Calculated properties

| Crystal | Symmetry | Theory | CBM effective mass [m_e] |
|---|---|---|---|
| AgGaGeO$_4$ | I$\bar{4}$ | r²SCAN | 0.33 |